Within SCAN, V_Mg^{0} (site 3 of 3) in orthorhombic InMg5 (Cmmm) (36-atom cell, In-rich) (remark: doubtful: it includes the strain energy of another functional's geometry) is found to have a formation energy E_f of 0.7 eV.
Within r2SCAN+D3(BJ)-ATM, the orthorhombic SrSeO3(100) surface (Pnma) (6.2 Å film) is found to have an electron affinity χ of 0.9 eV.